Computed values

Task: estimate the r2SCAN+rVV10//rev-vdW-DF2 result for C₂H₅-precovered (5.7 nm⁻²), Al-terminated Al₃Ti(110) with adsorbed TiF₄ (1.4 nm² cell) (remark: the same calculation in rev-vdW-DF2 missed its lab check on clean surfaces; the surface itself rearranges; the layer rearranges into a higher form than its reference, and a lower one may exist; an adsorbed state may be short-lived).
Answer: binding energy to the surface (negative if bound) -1.13 eV and ΔΔE_ads vs. clean surface (positive = weaker binding) 1.56 eV

Q: What does r2SCAN ΔSCF on r2SCAN+rVV10 geometries give for a surface Si atom (bonded to 4 O, and to N of the adsorbate; 1.4 Å below the adsorbate-free surface's top heavy atom) beside intact adsorbed ZrCp(NMe2)3 on dried amorphous SiO₂ substrate with exposed, strained silicon sites and 1.4 × 10¹⁴ free OH groups per cm² (coverage 0.69 per nm²) (remark: its lab check passed, but had no case like this; one small patch, and a learned potential made the glass; the surface is metastable, as it has a lower form; partly dissociated, with a bond stretched by over 18%; at best metastable, as a reacted form is lower)?
A: The Si 2p3/2 core ionization energy (relative to the vacuum level of the surface with no adsorbate, calibrated using one experimental peak) is 108.94 eV, the XPS chemical shift of Si 2p3/2 from the substrate component is 0.13 eV, the Si 2p3/2 XPS shift due to initial-state effects, measured from the substrate's own peak is 0.64 eV and the final-state contribution to the Si 2p3/2 core-level shift relative to the substrate peak is -0.51 eV.

Task: estimate the transition-state theory on RPBE with PBEsol's prefactor result for a single molybdenum adatom at a close-packed step of V(110) (remark: the same calculation in r2SCAN+rVV10 missed its lab check on barriers; the adatom is metastable, as it's lower once it enters or rearranges the surface).
Answer: ledge-diffusion hop rate per path along the step bottom at 25 °C 1.3e+08 s⁻¹, ledge-diffusion hop rate per path along the step bottom at 100 °C 9.1e+08 s⁻¹, ledge-diffusion hop rate per path along the step bottom at 250 °C 8.3e+09 s⁻¹ and ledge-diffusion hop rate per path along the step bottom at 400 °C 2.9e+10 s⁻¹

Task: estimate the DD-RSH-CAM result for Sr incorporated on the Ga sublattice (Sr_Ga) in corundum-type Ga₂O₃ (remark: the carriers may be the host's own; a charge may not be stable; a further charge may be stable; this method missed its lab check).
Answer: maximum stable charge state 3 e

Task: estimate the LAK on r2SCAN geometries result for an O vacancy with one H 4.0 Å away (charge 0; as H on metal; the missing O was bonded to 2 In and 2 Zn; the metals nearest to the vacant site are Ga at 1.8 Å, In at 2.0 Å, Zn at 2.1 Å, Zn at 2.8 Å and Zn at 3.3 Å) in amorphous In-Ga-Zn oxide (In:Ga:Zn = 1:1:2) (remark: not checked against measurements; a learned potential made the glass; this form is never the stable one in HSE06).
Answer: standard deviation of the complete electron paramagnetic resonance line shape from hyperfine coupling to indium, gallium and hydrogen nuclei 67.5 mT, root-mean-square width of the entire electron spin resonance spectrum arising from indium, gallium and hydrogen hyperfine interactions (neglecting the nucleus that broadens it most) 33.2 mT and normalized participation ratio of the spin density (~160-atom cell) 0.066

Q: What does all-electron r2SCAN ΔSCF on r2SCAN+rVV10 geometries give for a C atom (bonded to 3 H and Si; one of 3 alike) of gaseous aminotrimethylsilane (SiMe3(NH2)) (isolated molecule)?
A: The C 1s BE shift from C with 4 bonded H neighbors in CH₄ vapor is -1.11 eV.

Task: estimate the r2SCAN ΔSCF on r2SCAN+rVV10 geometries result for an F atom (bonded to Cl, and to Mg of the surface; one of 2 alike) of intact adsorbed ClF3 on clean (100)-oriented MgO surface (coverage 0.71 per nm²) (remark: not checked against measurements; at best metastable, as a reacted form is lower; less sure, as electrons probably drifted into a level that the hole pulls down).
Answer: F 1s BE shift from gas-phase ClF₃ F bonded to Cl with a 1.71 Å F–Cl bond -3.33 eV and final-state (screening) part of the F 1s shift (relative to F bonded to Cl in gaseous ClF3, F-Cl 1.71 Å) -2.00 eV

Task: estimate the r2SCAN+rVV10 result for the reaction O-H* + Y(MeCp)3 → O-Y(MeCp)2* + MeCpH (first ligand exchange) on (0001) surface of α-Al₂O₃, hydroxylated with 15.3 bridging OH per nm² (1.37 nm² cell).
Answer: Hirshfeld atomic charge q of the Y reaction center at the transition state 0.75 e, energy of the slab's highest occupied state with respect to vacuum after reaction and desorption of any gaseous byproduct -4.83 eV, energy of the slab's lowest unoccupied state relative to the vacuum level after reaction and removal of any gas-phase product -1.83 eV and change in slab dipole per cell along the outward normal from before to after the step, once any volatile product has left -0.89 e Å

Q: What does r2SCAN+rVV10 give for the etch step (*O)(*Si)(*SiCl)SiCl + Cl2(g) → (*O)(*SiCl)SiCl2 + *SiCl (Cl2 breaking the Si-Si back bond; O inserted in one of its back bonds) on Cl-terminated Si(100)-(2×1) (one Cl per dimer atom) (1.18 nm² cell) (remark: its k-points omit Γ, so the gap may be too wide)?
A: The pre-reaction highest occupied energy level of the slab with respect to vacuum is -6.27 eV, the vacuum-referenced lowest unoccupied eigenvalue of the slab prior to the step is -4.56 eV, the slab HOMO energy vs. vacuum after reaction, with any gas-phase product removed is -6.22 eV and the lowest unoccupied energy level of the slab relative to vacuum after the reaction step and removal of any gaseous product is -4.59 eV.

Task: estimate the DFT (PBEsol) result for the band of the twist of BH2 bonded to two Ge (mixed with the wag of H bonded to B and Ge; one mode per cell) at the reacting site after the step B2H6(g) → BH3* + BH3(g) (at two bonded surface atoms (bare Ge and bare Ge)) on Ge(110) covered with hydrogen except at the reacting site (1.4 nm² cell) (remark: not checked against measurements; the product may have lower forms).
Answer: infrared intensity per cell for polarization perpendicular to the surface 0.9 km/mol

Task: estimate the r2SCAN meta-GGA result for interstitial boron atom at a 90° Shockley partial dislocation in C (Fd-3m, cubic) (Burgers vector 1/6⟨112⟩, line along ⟨110⟩, glide plane (111), core structure: glide set, with the double-period reconstruction, one defect per 10.1 Å of line) (remark: this method missed its lab check in Si).
Answer: defect–dislocation interaction energy at EF = Eg/2 above the VBM, attraction counted as positive, charge 0 at the core and -1 in bulk 7.00 eV, segregation energy to the dislocation for charge state +1, sign chosen so that positive means attraction 7.12 eV, segregation energy to the dislocation for charge state 0, sign chosen so that positive means attraction 7.25 eV and segregation energy to the dislocation for charge state -1, sign chosen so that positive means attraction 6.29 eV

Q: What does r2SCAN on HSE06 geometries give for Ir incorporated on the Al sublattice (Ir_Al) in AlN (charge -2, spin 1, about C3v symmetry, nucleus: Al with 4 N at 1.83 to 1.93 Å, 3.09 Å from the atom with the most spin, mean of 6 alike)?
A: The quadrupole coupling constant CQ(²⁷Al) is -6.79 MHz and the net spin within the atom's Voronoi cell is 0.014 electrons.

Task: estimate the HSE06 hybrid DFT result for O-site vacancy in amorphous quaternary In–Ga–Zn–O, In:Ga:Zn = 1:4:1 (174-atom sample no. 6) (remark: a learned potential made the glass; not checked against measurements; the RPA puts such levels lower in energy).
Answer: +2/0 transition level depth below the conduction band edge, from the global-minimum site of each charge state 0.21 eV

Task: estimate the r2SCAN+rVV10 result for the reaction Ga(OCH3)2* + F* + Si(CH3)3(OCH3)(g) → Ga(OCH3)3* + SiF(CH3)3(g) at the added Ga atom (originally bonded to 6 F) on GaF₃(01-12) with a single GaF₃ unit added (2.01 nm² cell) (remark: not checked against measurements).
Answer: ligand uptake energy (negative = exothermic) -0.65 eV

Task: estimate the r2SCAN+rVV10 result for a ferroelectric Pca2_1 Hf₀.₅Zr₀.₅O₂(001) film sandwiched between O-terminated RuO₂(100) electrodes under short-circuit conditions (8 cation planes thick, ordered alloy, rutile RuO2 strained to fit the film, abrupt single-domain model, polarization counted from cubic fluorite, with 1/2 O added and 1/2 H added for each outermost cation at its top interface, at the bottom electrode) (remark: this method missed its lab check; sensitive to spin; includes any change in the interface's bonding).
Answer: electron barrier with polarization pointing away from the electrode minus that with it pointing toward the electrode 1.53 eV and λ_eff 0.157 Å

Q: What does rev-vdW-DF2 give for the bond scission of adsorbed NH₂N that gives NHN* and H* on platinum (111) (remark: not checked against measurements)?
A: The energy of reaction with all species adsorbed separately is 0.05 eV.

Q: What does r2SCAN+rVV10 give for Mg-doped Pbcn HfO₂ with 3.12% of the cation sites substituted, charge-compensating vacancies on 1.56% of the O sites and additional uncompensated vacancies on 1.56% of the O sites (stress-free, one quasi-random Hf31MgO62 cell) (remark: not checked against measurements)?
A: The min(apc, bpc, cpc) is 4.910 Å, the second-longest pseudocubic lattice parameter is 5.192 Å and the longest edge of the pseudocubic cell is 5.680 Å.

Q: What does r2SCAN+rVV10 give for a supported Co_4 cluster on bare IrO₂(110) (lowest flat-lying form) (remark: the thin slab distorts)?
A: The smallest Co-Co separation within the cluster is 2.35 Å, the nearest-neighbor distance to a surface O atom is 1.90 Å, the Q_Bader of the cluster is 2.37 e, the net spin magnetisation of the cluster by Hirshfeld partitioning is 9.2 μB and the cluster adhesion energy referenced to the unrelaxed gas-phase cluster in its supported shape (positive means bound) is 11.44 eV.

Q: What does r2SCAN meta-GGA give for an In atom (bonded to 6 O; 3.63 Å from the defect) at an O vacancy with one H 3.6 Å away (charge -1; as H on metal; the missing O was bonded to 3 In and 1 Ga; the metals nearest to the vacant site are Zn at 1.5 Å, Ga at 1.6 Å, In at 2.5 Å, Zn at 2.8 Å and Zn at 3.5 Å) in amorphous In-Ga-Zn oxide (In:Ga:Zn = 3:1:2) (remark: such values missed their lab check, which had only other elements; a learned potential made the glass; it may ionize in a larger cell; metals trap two of the electrons, and in HSE06 such forms are almost never as stable as charge +1)?
A: The ¹¹⁵In NQCC (C_Q) is -174 MHz and the quadrupolar asymmetry is 0.20.

Q: What does r2SCAN+rVV10 give for the V/o-Hf₀.₅Zr₀.₅O₂/V stack in short circuit ((001)-oriented Pca2_1 film, (111)-oriented metal) (8 cation planes thick, ordered alloy, bcc V strained to fit the film, abrupt single-domain model, polarization counted from cubic fluorite) (remark: this method missed its lab check; an electrode reconstructed; includes any change in the interface's bonding)?
A: The electron barrier with polarization pointing away from the electrode minus that with it pointing toward the electrode is -0.21 eV and the λ_eff is -0.016 Å.

Task: estimate the HSE06//r2SCAN+rVV10 result for initially bare 4H-SiC(11-20), after adsorbing 3.7 HF per nm² (1.07 nm² cell) (remark: r2SCAN+rVV10 missed its lab check on level shifts).
Answer: shift of the vacuum level from the unmodified surface, relative to the potential deep in the slab 0.18 eV

Q: What does r2SCAN+rVV10 on rescaled rev-vdW-DF2 geometries give for migration of the O atom deeper into Pd at its (111) surface (the most weakly bound atom of an adsorbed layer of 10.1 O atoms/nm² (6 per cell), with the others left on the surface, from its most stable site on the surface to that up to 2.15 Å deep) (remark: not checked against measurements; the highest saddle may be that of a move along the surface; the saddle leads to a state with another adatom moved)?
A: The overall ΔE‡ (no ZPE correction) is 0.79 eV.

Q: What does r2SCAN meta-GGA give for polar orthorhombic HfO₂ (space group Pca2_1) with 3.12% of the cations replaced by Ca and 6.25% by Nb (stress-free, one quasi-random Hf29Nb2CaO64 cell, uniform polarization reversal through the tetragonal structure) (remark: not checked against measurements)?
A: The ferroelectric switching energy barrier is 68.4 meV per formula unit, the energy of the switched state relative to the initial state, with the dopant sites unchanged is -4.1 meV per formula unit and the spontaneous polarization Ps (half the switched charge along c) is 52.1 μC/cm².

Q: What does RPBE on rescaled r2SCAN geometries give for interstitial C (Cᵢ) in NbN (P-6m2, hexagonal) (most stable site, C takes a site of N and pushes that atom out, C next to 1 N, host N displaced off the lattice sites, C taken from CH4 with release of H2) (remark: not checked against measurements)?
A: The heat of solution without zero-point correction is 6.24 eV and the impurity solution energy after r2SCAN zero-point correction is 5.74 eV.